Task: estimate the r²SCAN result for Ag3AuO6 (P1) (remark: doubtful: two programs disagree under PBEsol).
Answer: formation energy from the elements -0.12 eV atom⁻¹

Q: What does PBEsol give for Ta2Li2SeO3 (P3m1, No. 156)?
A: The D_calc is 9.112 g/cm^3, the mean nearest-neighbor separation is 2.214 angstrom, the a is 2.988 angstrom, the c lattice constant is 11.85 angstrom and the O-site bond length averaged over the 6 nearest neighbours is 2.189 angstrom.